First-principles data

B1 La1 O6 Sc2 [R32]; MACE-MPA-0 (machine-learned potential); cell volume per atom 12 A^3/atom
Ni3Fe3Sn2 [P-6m2]; vdW-DF-C09; near-Fermi-level density of states (DOS, window half-width ≈ 0.2 eV) 0.871 states/eV per atom; spin polarisation in the vicinity of the Fermi level -41.40 %; largest local magnetic moment (spin contribution) 2.257 Bohr magnetons
Ge1 Ta1 [F4̄3m]; PBE+SOC; near-Fermi-level density of states (DOS, window half-width ≈ 0.2 eV) 0.876 states/eV per atom; mean Fermi velocity ⟨v_F⟩ 3.445 10⁵ m/s
ScNbO4 [Cmmm]; MACE-MPA-0 (machine-learned potential); cell volume per atom 12 A^3/atom
Ir3Co5 [Cmm2]; PET-OMat-S (machine-learned potential); cell volume per atom 12 A^3/atom
Cu2 Ga1 Mn1 Te4 [I4̄], biaxial ε_∥ = +0.8%, (001) plane; PBEsol; cell volume per atom 27 A^3/atom
Fe1 N2 Pb2 [I4/mmm]; LDA; computed band gap E_g 0.0 eV
Al3 O6 Sc1 [R3]; PBE (remark: without LO-TO splitting); highest Γ-point phonon frequency 693 cm⁻¹